Computed values

Compound & Space group & Case & Theory & Remark & Result \\
\hline
polar orthorhombic (Pca21) HfO2 with Sc on 6.25% of the cation sites and compensating vacancies on 1.56% of the O sites & - & (001) film at +2% biaxial strain, one quasi-random Hf30Sc2O63 cell, uniform polarization reversal with oxygen crossing the cation planes, through Pbcm & LDA & the same calculation in r2SCAN+rVV10 missed its lab check; real films switch at far lower fields & Ec,int from the path's maximum slope, forward direction 17.6 MV/cm; intrinsic coercive field for backward switching, from the steepest slope of the energy path 17.4 MV/cm \\
saddle point for the gas-phase NbBr5 + SiH2I2 → NbBr4I + SiH2BrI ligand-exchange reaction & - & on the singlet potential energy surface & ωB97X-D3(BJ) & - & absolute value of the imaginary frequency 97 cm^-1; sum of Hirshfeld charges on the atoms of the first reactant 0.03 e \\
reactant complex of the gas-phase abstraction Rh(Me-amd)(CO)2 + Cl → Rh(CH3NC(CH3)NCH2)(CO)2 + HCl & - & doublet; Me-amd: N,N'-dimethylacetamidinate & ωB97X-D3(BJ) & - & entropy relative to the separated reactants at 298 K and 1 bar -129.0 J/(mol K); length of the additional Rh-Cl bond between the two reactants 2.46 Å; Rh-Cl Mayer bond order (extra bond between the reactants) 0.85; sum of Hirshfeld charges on the atoms of the first reactant 0.40 e; net spin population on the first reactant fragment 0.78 \\
gaseous [InBr3]2 & - & name: indium tribromide dimer & G0W0@ωB97X-D3(BJ)//ωB97X-D3(BJ) & not checked against measurements & binding energy of occupied level 14, counted from the highest, with levels of like energy grouped 26.1 eV; binding energy of occupied level 15, counted from the highest, with levels of like energy grouped 26.2 eV; binding energy of occupied level 16, counted from the highest, with levels of like energy grouped 26.3 eV; binding energy of occupied level 17, counted from the highest, with levels of like energy grouped 26.5 eV \\
SiO2 & - & Si recoil, α-quartz prototype, PKA CN = 4 (O), N = 180 atoms, T = 0 K, v0 along [0.27 -1 0.73 -0.64], 49° to a PKA→neighbor bond, impact parameter b = 1.2 Å for O 3.3 Å downrange, E_PKA = 35.7 eV, single run & r²SCAN molecular dynamics & - & PKA displacement at t = 36.33 fs 3.58 Å; PKA displacement at t = 56.17 fs 3.71 Å; PKA displacement at t = 81.84 fs 3.53 Å; PKA displacement at t = 124.63 fs 3.01 Å; PKA displacement at t = 185.98 fs 2.03 Å; PKA displacement at t = 275.88 fs 1.08 Å \\
model 2 of the GeO2/Ge(001) interface & - & O atom (bonded to 2 Ge at 1.72 to 1.81 Å with an angle of 117°; 2.5 Å from the defect's centre; 3.2 Å into the amorphous GeO2 from the interface) at an O dangling bond (backed by one Ge) (charge -1; 4.4 Å into the amorphous GeO2 from the interface) in a stack & PBEsol ΔSCF on HSE06 geometries & atoms' shifts narrowly missed their lab check; one small model of the interface & EB − ⟨EB⟩ for O 1s (average taken inside the amorphous GeO2 without the defect) -1.54 eV; O 1s core-level shift in the initial-state approximation, relative to the average for atoms inside the amorphous GeO2 in the absence of the defect -1.30 eV; final-state contribution to the O 1s core-level shift relative to the mean line inside defect-free amorphous GeO2 -0.24 eV \\
2H-WSe2 & - & defect pair of a Cl substitutional on Se and a N substitutional on Se, 2H polytype, at the measured lattice, charge 0, C3v symmetry, local vibrational mode: the 3rd highest of 3, mostly of atoms other than the defect's N and Cl, in a phonon gap & r²SCAN & its lab check passed, but had no case like this & harmonic wavenumber shift Δν for ¹⁵N-for-¹⁴N substitution at the defect's nitrogen atom -0.1 cm^-1 \\
thermal ALD of IrAl on Al/Ir-terminated IrAl(110) from Ir(C2H4)2Cp, then AlH3(N(CH3)3) & - & doses: 10 Pa for 2 s then 100 Pa for 10 s, with 5 s purges & a mean-field microkinetic model on optB88-vdW//rev-vdW-DF2 (worse than guessing on published processes) & this model missed its lab check; the model has no sink for the precursor's carbon, so any that stays limits growth; the cycles deposit an excess of the co-reactant's metal; the co-reactant alone keeps depositing its own metal & net Al gain per ALD cycle at a substrate temperature of 100 °C 7.4 atoms/nm²; net Ir gain per ALD cycle at a substrate temperature of 100 °C 0.00 atoms/nm² \\
(111)-oriented polar orthorhombic HfO2 (space group Pca2_1) between short-circuited (0001)-oriented ruthenium electrodes & - & 6 cation planes thick, hcp Ru strained to fit the film, abrupt single-domain model, polarization counted from cubic fluorite, with 1/2 O removed and 1/2 N added for each outermost cation at its top interface & PBEsol with a finer k-mesh on r²SCAN+rVV10 geometries & not checked against measurements & energy asymmetry between the polar states, E(Pup) − E(P_down) -0.21 J m-2 \\
zincblende InAs & #216 & Mo substitutional on In, q = +1, 2 unpaired spins & r²SCAN & - & Mo displacement from the ideal lattice site 0.00 Å \\
Ir(Me-amd)(CO)2 adsorbed on Ir(111) precovered with 7.4 O per nm² & - & 1.61 nm² cell, Me-amd: N,N'-dimethylacetamidinate & rev-vdW-DF2 & - & length of the Ir–C bond in the adsorbed state 1.88 Å; length of the C–O bond in the adsorbed state 1.15 Å \\
interstitial O near the interface of amorphous SiO2 on amorphous InGaZnO4 & - & 4.7 Å into the amorphous InGaZnO4 from interface 1, bonded to 1 In + 1 O + 1 Zn at charge +2, bonded to 1 Ga + 1 In + 1 Zn at charge -2 & HISS & one site in one model; not converged with the cell's size; its depth differs with its charge; the same calculation in HSE06 missed its lab check & (+2/+1) charge transition level above the VBM of amorphous InGaZnO4 1.70 eV; (+1/0) charge transition level above the VBM of amorphous InGaZnO4 1.65 eV \\
tetragonal (P42/nmc) HfO2 with Ca on 6.25% of the cation sites and Ta on 12.5% of the cation sites & - & stress-free, one quasi-random Hf26Ta4Ca2O64 cell & GGA-PBEsol & not checked against measurements; the tetragonal cell is distorted, and is tetragonal only on average & shortest edge length of the pseudo-cubic unit cell 5.054 Å; length of the middle pseudocubic axis 5.078 Å; largest pseudocubic lattice parameter 5.261 Å \\
the gas-phase dissociation CrCp(CO)2(NO) → Cr(CO)2(NO) + Cp & - & - & ωB97M-V//ωB97X-D3(BJ) & not checked against measurements; the double hybrid and the other functionals disagree; spin-contaminated & energy required to break the bond at T = 0 K 4.07 eV \\
monoclinic ZrO2 & #14 & Mg substitutional on Zr, net spin moment: 0 μB for charge 0, 1 μB for charge -1 & DD-r²SCAN & one charge is never the lowest (negative U); such values missed their lab check & reorganisation energy λ for q = -1, starting at the q = 0 equilibrium geometry 4.05 eV \\
AlF3 & - & F recoil, 176-atom α-AlF3 supercell at 0 K, 2-fold Al-coordinated recoil atom, kicked ≈3° from a bond, back away from the neighbour, 29° to the nearest bond, 57° off the c axis, b = 0.8 Å for the F atom 5.0 Å ahead, one trajectory, T_recoil = 39.1 eV & r²SCAN & not checked against measurements & stored energy of the relaxed damage 5.36 eV \\
amorphous Ga-Zn oxide (Ga:Zn = 1:1) & - & O atom (of a hydroxyl; neighbours Zn at 1.92 Å (which has 3 O), Zn at 1.96 Å (4 O), Zn at 2.38 Å (6 O); H at 0.977 Å; 0.98 Å from the defect) at interstitial H (charge -1; as a hydroxyl; nearest metals Zn at 2.4 Å, Zn at 2.5 Å, Ga at 2.6 Å, Ga at 2.7 Å and Zn at 2.7 Å) & r²SCAN ΔSCF & a learned potential made the glass; metals trap two of the electrons; includes a lasting rearrangement of the glass; without the cell's charged background, about 0.2 eV higher per unit of positive charge & O 1s XPS binding energy shift vs. the mean over O atoms in the defect-free film 0.14 eV \\
wurtzite ZnO & - & defect pair of a Na substitutional on Zn and an O-site vacancy, net spin moment: 1 μB for charge 0, 0 μB for charge -1 & HISS & one charge is never the lowest (negative U) & configuration coordinate displacement ΔQ for the 0/-1 transition 5.49 amu^½ Å; largest shift in atomic position between the relaxed 0 and -1 charge states 0.41 Å \\
aqueous 1:1 reaction between [Hf(C6H4O2)(OH)4]²⁻ and neutral C6H6O2 yielding [Hf(C6H4O2)2(OH)2]²⁻ with loss of 2 H2O & - & ligand, in any protonation state: catecholate & ωB97M-V/SMD//B3LYP-D4 with 12 explicit outer waters & not checked against measurements, and ωB97M-V/SMD's mean absolute error on binding constants is 2.5 log units & decimal logarithm of the equilibrium constant K at 25 °C 7.1; standard molar Gibbs energy of reaction at 25 °C -40.7 kJ/mol \\
zinc-blende GaAs & F-43m & Mg on Ga's site next to a vacancy of As, charge +1, spin 1/2, about C3v symmetry, nucleus: As with 4 Ga at 2.44 to 2.47 Å, 6.01 Å from the atom with the most spin, mean of 3 alike & HSE & this charge is never the stable one; not fully relaxed; the isotropic part lacks core polarization; in a test radical the isotropic part was over 25% off the all-electron value & ⁷⁵As isotropic hfcc 8.59 MHz; axial hyperfine interaction parameter b for ⁷⁵As (where A∥ = a + 2b) 2.79 MHz \\
short-circuited Mo(110)/wurtzite Al0.67Sc0.33N(0001)/Mo(110) capacitor & - & 8 cation planes thick, ordered alloy with zigzag chains of the rarer cation, bcc Mo strained to fit the film, abrupt single-domain model, polarized from bottom to top, with one N vacancy in the layer of cation plane 3 from the bottom, one per 83 Å², neutral cell & PBEsol on r²SCAN+rVV10 geometries & not checked against measurements & formation energy of a vacancy with respect to N2 at 0 K, without correction 4.20 eV \\
O diffusion along the Σ5 (001) twist grain boundary in bcc Mo & - & - & GGA-PBEsol & the same calculation in r2SCAN missed its lab check; the path in the bulk is nearly flat, and its top is unsure & change in diffusion activation energy from bulk to boundary (direction of lowest activation energy) 0.95 eV; activation enthalpy of s·δ·Dgb relative to volume diffusion, lowest-energy direction -1.63 eV \\
amorphous Al2SiO5 & - & one H2O molecule, at one cell's bottleneck, in a ring of 5 Al, 3 Si and 8 O atoms, centred 1.45 Å from the nearest atom of the undisturbed glass, closest contact H to O 1.65 Å & transition-state theory on r²SCAN+rVV10 & not checked against measurements; a learned potential made the glass; bonds of the glass change; may hold only below about 10^-7 Pa; for the intact gas, which may also react with the glass; one of the path's saddles is unconfirmed, so the barrier may be too low; a lower path may be missing; uncertain by an order of magnitude or more; a real film may be far more permeable & log10 of that cell's dilute-gas permeability in mol/(m s Pa) at 25 °C -31.2 \\
monolayer Al2S2Se in the α-In2Se3 structure with atomic sequence S–Al–S–Al–Se from bottom to top & - & polar initial geometry, 4-coordinated metal lower and 6-coordinated metal upper, then relaxed & HSE06 on r²SCAN+rVV10 geometries & not checked against measurements & out-of-plane 2D polarization (positive upward) -19.39 pC/m; electrostatic potential step ΔV (upper minus lower vacuum) -2.190 V \\